DFT results

- Au1 Cu2 Mg1 [#59]: r2SCAN copper 3d occupation number per atom 9.8, mean energy of the filled copper 3d states measured from the Fermi level -2.85 eV, gold 5d occupation number per atom 9.8, mean energy of the filled gold 5d states measured from the Fermi level -5.30 eV
- Ba1 C6 [#194]: r2SCAN imaginary dielectric function ε$_2$ (interband only) at 3 eV 2.0, imaginary dielectric function ε$_2$ (interband only) at 5 eV 1.9
- Ba2Pd [Pnma]: r2SCAN ħω_p (intraband, unscreened) 2.17 eV, smallest principal value of unscreened ħω_p 1.54 eV, energy of the lowest plasmon mode 8.10 eV, solar absorptivity of the opaque material 50 %, luminous transmittance T$_{lum}$ for a 10 nm thin film 44 %, width of the photon-energy range with hyperbolic dispersion 0.00 eV
- Sc2PdAl8 [P4/mmm]: r2SCAN (remark: metallic, and in good metals electrons carry most of the heat) electronic contribution to the thermal conductivity at 300 K (Wiedemann–Franz law) 65 W/mK, B/G 1.42, P-wave velocity V$_P$ 7.30 km/s, transverse elastic wave velocity v$_t$ 4.40 km/s, average sound velocity 4.86 km/s, Debye temperature (Θ$_D$) 562 K, minimum lattice contribution to the thermal conductivity 1.3 W/mK
- C1 P3 S4 Sc8 [#166]: r2SCAN colour parameter L* 63, colour parameter a* -3, color parameter b* -4, CIELAB chroma 5
- Nb1 O4 Ti1 [#65]: r2SCAN+U ħω_p (intraband, unscreened) 2.53 eV, smallest principal value of unscreened ħω_p 2.11 eV, energy of the lowest plasmon mode 1.57 eV, optical transparency window width ΔE above the plasmon 2.22 eV, solar absorptivity of the opaque material 76 %, luminous transmittance T$_{lum}$ for a 10 nm thin film 91 %
- monoclinic BaSi$_2$O$_5$: r2SCAN 44 component of the elastic stiffness tensor in Voigt notation 32.6 GPa, 55 component of the elastic stiffness tensor in Voigt notation 35.6 GPa, 66 component of the elastic stiffness tensor in Voigt notation 35.2 GPa, 15 component of the elastic stiffness tensor in Voigt notation -2.3 GPa, 25 component of the elastic stiffness tensor in Voigt notation -5.9 GPa, 35 component of the elastic stiffness tensor in Voigt notation -7.5 GPa
- F8 K3 Na3 Zn1 [#166]: r2SCAN hole eff. mass (ab plane) 22 m_e